Calculated properties

r²SCAN+rVV10 predicts that a surface Ti atom (bonded to 5 N, and to C of the adsorbate; level with the adsorbate-free surface's top heavy atom) beside intact adsorbed acetone on bare TiN(100) surface (adsorption density 0.86 nm⁻²) has a minimum Ti–N bond length of 2.12 Å, a longest Ti–N bond length of 2.18 Å and a d(Ti–C_ads) of 2.26 Å.